compound & case & functional & remark & ¹⁷O a$_{iso}$ [MHz] & ¹⁷O hyperfine principal value (smallest in magnitude) [MHz] & oxygen-17 principal hyperfine parameter A of intermediate magnitude [MHz] & ¹⁷O hyperfine coupling A$_{zz}$ (largest-magnitude principal value) [MHz] \\
\hline
non-crystalline InGaZnO$_{4}$ & O atom (neighbours Ga at 1.88 Å (which has 4 O), Zn at 1.99 Å (4 O), Zn at 2.00 Å (4 O), Zn at 2.05 Å (4 O); 2.63 Å from the defect) at interstitial H (charge 0; as H on metal; nearest metals Zn at 1.7 Å, In at 2.2 Å, Ga at 2.7 Å, Ga at 3.1 Å and Ga at 3.2 Å) & LAK on r2SCAN geometries & a learned potential made the glass; the structure isn't a minimum in HSE06; this form is never the stable one in HSE06 & -18.1 & -5.7 & -5.9 & -42.8 \\